[r2SCAN on r2SCAN+rVV10 geometries] hydroxylated α-Al2O3(0001) (15.3 bridging OH/nm²), Zr atom (in Cl3Zr; bonded to 3 Cl, and to 3 O of the surface) of the adsorbed product of the step O-H* + ZrCl4 → O-ZrCl3* + HCl, coverage 0.73 per nm² (remark: the product may have lower forms): Bader charge on Zr in the ground state = 2.53 e, atoms-in-molecules (AIM) charge on Zr with the core vacancy present and its charge counted = 2.51 e, number of electrons gained by the adsorbate on core-hole formation from Bader analysis, which overestimates the charge transfer = 0.43
[r2SCAN] monoclinic ZrO2 (P21/c, #14), Si_Zr–O_i pair, charge -2, on the O site with 3 Zr at 2.05 to 2.16 Å, atom: Zr with 8 O at 2.05 to 2.36 Å, 1.9 Å from the defect: ground-state Bader charge of Zr = 2.65 e, Δq_Bader(Zr) relative to the pristine bulk = -0.01 e
[r2SCAN] ordered Hf0.5Zr0.5O2 (Pc, #7), Pt_Hf center, polar orthorhombic phase, Hf and Zr in alternate (001) planes, charge -2: Zr Bader charge (one atom, 3.1 Å from the defect center) = 2.65 e, O Bader charge (one atom, 3.3 Å from the defect center) = -1.25 e, O Bader charge (one atom, 3.4 Å from the defect center) = -1.35 e, Zr Bader charge (one atom, 3.4 Å from the defect center) = 2.65 e, O Bader charge (one atom, 3.5 Å from the defect center) = -1.34 e, O Bader charge (one atom, 3.6 Å from the defect center) = -1.32 e
[r2SCAN on r2SCAN+rVV10 geometries] (101) face of alpha-cristobalite SiO2 carrying 4.9 hydroxyls per square nanometre as single silanols, Zr atom (in C9H17N2O3Zr; bonded to 2 N and 5 C, and to O of the surface) of the adsorbed product of the step O-Zr(C5H5)(NMe2)2* + O3 → O-Zr(C5H5)(NMe2)(NMeCH2-OOOH)* (earlier: ZrCp(NMe2)3 binds at O-H and loses NMe2 as HNMe2), coverage 0.61 per nm² (remark: the product may have lower forms): Bader charge on Zr in the ground state = 2.36 e, atoms-in-molecules (AIM) charge on Zr with the core vacancy present and its charge counted = 2.25 e, number of electrons gained by the adsorbate on core-hole formation from Bader analysis, which overestimates the charge transfer = 0.21
[r2SCAN on r2SCAN+rVV10 geometries] amorphous Si3N4 bearing 4.3 NH2 groups and 4.3 NH groups per square nanometer, Zr atom (bonded to 3 N and 5 C, and to N of the surface) of intact adsorbed ZrCp(NMe2)3, coverage 0.86 per nm² (remark: one small patch, and a learned potential made the glass; the surface is metastable, as it has a lower form; partly dissociated, with a bond stretched by over 18%; a bond of the surface opens): Bader charge on Zr in the ground state = 2.29 e, atoms-in-molecules (AIM) charge on Zr with the core vacancy present and its charge counted = 2.15 e, number of electrons gained by the adsorbate on core-hole formation from Bader analysis, which overestimates the charge transfer = 0.20